gaseous TaF2Cl3⁺, doublet, cation of: trichlorodifluorotantalum / ωB97X-D3(BJ) / lowest spin population on an individual chlorine atom from Hirshfeld analysis 0.00 / maximum Hirshfeld net spin (α − β) at any one chlorine centre 0.50
amorphous TiO2 with 4.1 OH per nm², reaction O-H* + Ru(cymene)(chd) → O-Ru(chd)(cymene·H)* (Ru(cymene)(chd) = (1,3-cyclohexadiene)(p-cymene)ruthenium), 1.46 nm² cell, gas at 10 Pa / transition-state theory on HSE06-D3(BJ)//r²SCAN+rVV10 (remark: r2SCAN+rVV10 missed its lab check on sticking probabilities; a lower path may exist; one patch of a glass that a learned potential made; the product can fall back, so it assumes a further step that takes 1 s; with estimated vibrations) / log10 of the site-normalized net reaction rate in s⁻¹ at 150 °C, with competing channels neglected -9.2 / log10 of the site-normalized net reaction rate in s⁻¹ at 250 °C, with competing channels neglected -8.3 / log10 of the site-normalized net reaction rate in s⁻¹ at 350 °C, with competing channels neglected -9.5 / log10 of the site-normalized net reaction rate in s⁻¹ at 450 °C, with competing channels neglected -10.5
amorphous Al2O3 with 7.2 OH/nm², reaction C3H9OSi* + H2 → C3H10OSi + H* at a full inhibitor layer of (dimethylamino)trimethylsilane (bound by SiMe3(NMe2) + H* → SiC3H9* + C2H7N; 2.7 per nm²), 1.11 nm² cell, gas at 10 Pa / transition-state theory on ωB97M-V//r²SCAN+rVV10 (remark: r2SCAN+rVV10 missed its lab check on layers' densities and losses; one patch of a glass that a learned potential made; the slab has a lower form) / Arrhenius activation energy Ea with the adsorbed state as initial state, T = 250 °C 2.15 eV / log k (base 10, k in s⁻¹) for the surface reaction from the adsorbed state at 250 °C -10.5 / base-10 logarithm of the reverse rate coefficient in s⁻¹ at 250 °C 9.2 / log10 of the reaction probability per impingement at T = 250 °C -22.7
low-density amorphous structure of InGaZnO4 at 5.24 grams per cubic centimetre, O atom (bonded to 1 In, 1 Ga and 2 Zn; 2.54 Å from the defect) at an O vacancy holding two H (charge +2; as one H on metal and a hydroxyl; the missing O was bonded to 2 Ga and 1 Zn; nearest metals Ga at 1.8 Å, Zn at 2.0 Å, Ga at 2.7 Å, Zn at 3.1 Å and Zn at 3.6 Å) / HSE06 on r²SCAN geometries (remark: such values missed their lab check; a learned potential made the glass) / NQCC C_Q for ¹⁷O 1.12 MHz
Si2Cl6 adsorbed on Si-terminated TiSi(210) (axes b < c < a) / rev-vdW-DF2 (remark: this method missed its lab check) / adsorption energy (negative values indicate binding) -0.99 eV / formation energy (gas-phase references: HCl, SiH4, H2) -5.74 eV
Σ39 (752)[-111] symmetric tilt grain boundary in CsCl-type NiAl / RPBE (remark: not checked against measurements; the cut leaves faces that lie above the crystal's plain ones) / W_sep 2.41 J/m^2
wurtzite ZnO with La on 12.5% of the cation sites and compensating vacancies on 6.25% of the cation sites, stress-free, one quasi-random Zn39La6O48 cell / HSE06 (remark: the same calculation in r2SCAN+rVV10 missed its lab check) / basal-plane high-frequency permittivity ε∞,11, 3 ∥ c 3.73 / ε∞ (E ∥ c) 3.79
the aqueous half-reaction [Cu(C7H5O2)(H2O)5]⁺ + e⁻ ⇌ [Cu(C7H5O2)(H2O)2] + 3 H2O, ligand, in any protonation state: benzoate / ωB97M-V/SMD//B3LYP-D4 with no outer waters and a literature proton hydration energy (remark: this method missed its lab check; the method's mean absolute error on like measurements is 0.49 V) / E⁰ vs. standard hydrogen electrode 0.57 V
H_i defect in amorphous Ga-Zn oxide, cation ratio Ga:Zn = 5:1, 174-atom sample no. 3 / HISS + transition-state theory with r²SCAN prefactors (remark: a learned potential made the glass; the activation energy is too high, to judge by measurements) / log10 D (cm²/s) at 100 °C, q = +1 -20.7 / log10 D (cm²/s) at 200 °C, q = +1 -16.6 / log10 D (cm²/s) at 300 °C, q = +1 -14.0 / log10 D (cm²/s) at 400 °C, q = +1 -12.1
dissociative ionization of gaseous NiPr by electron impact to give rearranged (CH3)2CN⁺, neutral H and 2 outgoing electrons, parent molecule: isopropylnitrene / ωB97M-V//ωB97X-D3(BJ) (remark: not checked against measurements) / 0 K thermochemical limit for the reaction 7.35 eV
vacancy-compensated La-doped Pca2₁ ZrO2, La on 6.25% of cation sites and vacancies on 1.56% of O sites, (001) film at +3% biaxial strain, one quasi-random Zr30La2O63 cell, single domain, axis 1 the long one and 3 along the polarization as counted from fluorite / r²SCAN+rVV10 (remark: not checked against measurements) / elastic stiffness constant C11 116 GPa / elastic stiffness constant C22 301 GPa / elastic stiffness constant C33 302 GPa / elastic stiffness constant C23 91 GPa / elastic stiffness constant C13 35 GPa / elastic stiffness constant C12 13 GPa
reaction Al(CH2CHCH2)(N(CH3)2)2* → Al(N(CH3)2)2* + CH2CHCH2* on Al/Ir-terminated IrAl(110) / harmonic transition-state theory on r²SCAN+rVV10//rev-vdW-DF2 (remark: the same calculation in rev-vdW-DF2 missed its lab check on barriers) / log10 of the forward rate coefficient in s⁻¹ at 200 °C 10.2 / log10 of the forward rate coefficient in s⁻¹ at 300 °C 10.8 / log10 of the forward rate coefficient in s⁻¹ at 400 °C 11.2 / base-10 logarithm of the per-site reverse rate constant in s⁻¹ at 300 °C and unit coverages 3.5 / log10 of the probability of reaction per surface impingement from the gas at 300 °C 0.0
CNH2(ads) on Mo(321) / r²SCAN+rVV10//rev-vdW-DF2 (remark: the same calculation in rev-vdW-DF2 missed its lab check) / formation energy (gas-phase references: CH4, NH3, H2) 0.44 eV
cubic Y2O3, Mg interstitial defect (Mg_i) / DD-RSH-CAM (remark: a further charge may be stable; a lower state may be missing; this method missed its lab check) / q_max (stable charge states) 2 e / minimum stable charge q_min 0.00 e
wurtzite ZnO (P63mc), Cr on Zn's site, charge +2, spin 1, about C3v symmetry, nucleus: Zn with 4 O at 1.94 to 2.11 Å, 3.27 Å from the atom with the most spin, mean of 9 alike / DD-PBE0 on HSE06 geometries (remark: the isotropic part lacks core polarization) / a_iso(⁶⁷Zn) 2.38 MHz / ⁶⁷Zn dipolar hyperfine coupling T (A∥ = a_iso + 2T) 0.23 MHz
the gas-phase dissociative ionization e⁻ + InH2(SMe) → InH2 + SMe⁺ + 2 e⁻ / B2GP-PLYP-D3(BJ)//ωB97X-D3(BJ) (remark: not checked against measurements) / 0 K thermochemical limit for the reaction 12.25 eV
diamond cubic Si (#227), As interstitial defect (As_i), charge 0, spin 1/2, about Cs symmetry, nucleus: Si with 4 Si at 2.31 to 2.38 Å, 2.83 Å from the atom with the most spin, mean of 2 alike / HSE06 / Voronoi spin population of the atom 0.030 electrons / integrated s spin density inside the atomic PAW sphere 0.003 electrons / Nd↑ − Nd↓ in the atom's PAW sphere 0.006 electrons
amorphous mixed oxide of indium, gallium and zinc in the atomic proportions 1:3:2, O atom (bonded to 1 Ga and 2 Zn; 3.14 Å from the defect) at an O vacancy (charge +2; the missing O was bonded to 1 In, 1 Ga and 1 Zn; nearest metals Zn at 2.4 Å, In at 2.5 Å, Ga at 2.8 Å, Zn at 3.1 Å and Zn at 3.3 Å) / r2SCAN (remark: such values missed their lab check; a learned potential made the glass; the sign means little, as η is near 1) / NQCC C_Q for ¹⁷O -4.27 MHz / EFG asymmetry parameter η 1
Os (#194), interstitial H diffusion, no tunneling, in the fastest direction, along [001], under 1 bar of H2, as if the solution stayed dilute and no compound formed / PBEsol + harmonic transition-state theory on rescaled r²SCAN geometries and vibrations (remark: the same calculation in r2SCAN missed its lab check on activation energies) / log₁₀ of the permeability Φ (atoms m⁻¹ s⁻¹) at 100 °C 1.7 / log₁₀ of the permeability Φ (atoms m⁻¹ s⁻¹) at 400 °C 9.5 / log₁₀ of the permeability Φ (atoms m⁻¹ s⁻¹) at 800 °C 13.1
one Ir atom on free-standing monolayer graphene with a single-hexagon pore of six missing atoms, where it lands / r²SCAN+rVV10 (remark: this method missed its lab check) / distance from the sheet's mid-plane 0.00 Å
P-4m2 Si3Ge with 2.08% of the Si atoms replaced by P (7.5×10²⁰ cm⁻³), ordered alloy, periodic array of neutral dopants, site beside 4 Si, at the undoped r2SCAN lattice, site symmetry -42m, no spin-orbit coupling / TASK on r²SCAN geometries (remark: not checked against measurements; another form is close in energy, and other methods may prefer it) / electron–dopant scattering potential (rms matrix element × cell volume) for states 0.57 Å⁻¹ apart and 0.21 eV from the band edge 25 eV Å³
bare Si(100), with buckled dimers (p(2×2)) versus amorphous Si3N4 with 4.3 NH2 and 4.3 NH per nm², initial uptake of AsH3 with no inhibitor, precursor at 10 Pa / transition-state theory on optB88-vdW//r²SCAN+rVV10 (no better than guessing on published processes) (remark: r2SCAN+rVV10 missed its lab check on sticking probabilities; first steps on ideal surfaces, not a film's selectivity; one patch of a glass that a learned potential made; the limits are for a further step that takes 1 s or no time; the slab has a lower form; this approach missed its lab check on selectivity) / lower bound on log10 of the ratio of the uptake rate on bare Si to that on Si3N4 at 400 °C 7.9 / lower bound on log10 of the ratio of the uptake rate on bare Si to that on Si3N4 at 500 °C 5.3 / lower bound on log10 of the ratio of the uptake rate on bare Si to that on Si3N4 at 600 °C 3.2 / log₁₀ of the bare Si to Si3N4 uptake-rate ratio at 400 °C (upper limit) 14.8 / log₁₀ of the bare Si to Si3N4 uptake-rate ratio at 500 °C (upper limit) 15.6 / log₁₀ of the bare Si to Si3N4 uptake-rate ratio at 600 °C (upper limit) 14.2
vacancy-compensated Ca-doped Pca2₁ Hf0.25Zr0.75O2, Ca on 3.12% of cation sites and vacancies on 1.56% of O sites, stress-free, one quasi-random Zr24Hf7CaO63 cell / r2SCAN (remark: not checked against measurements) / orientationally averaged ε∞ 4.89
gas-phase ion-pair formation e⁻ + SiF3(OiPr) → SiF2(OiPr)⁺ + F⁻ + e⁻ / B2GP-PLYP-D3(BJ)//ωB97X-D3(BJ) (remark: not checked against measurements) / 0 K thermochemical limit for the reaction 11.15 eV